Calculated properties

Calculations on an O atom (neighbours In at 2.13 Å (which has 5 O), In at 2.17 Å (6 O), In at 2.19 Å (5 O), In at 2.19 Å (6 O); 2.37 Å from the defect) at an O vacancy holding one H (charge +1; as H on metal; the missing O was bonded to 4 In; nearest metals In at 2.0 Å, In at 2.3 Å, In at 2.6 Å, In at 2.6 Å and In at 3.5 Å) in amorphous In-Ga-Zn oxide (In:Ga:Zn = 4:1:1) with LAK on r²SCAN geometries (remark: such values missed their lab check; a learned potential made the glass) yield a ¹⁷O quadrupole coupling constant (C_Q) of 1.64 MHz and a η_Q of 0.51.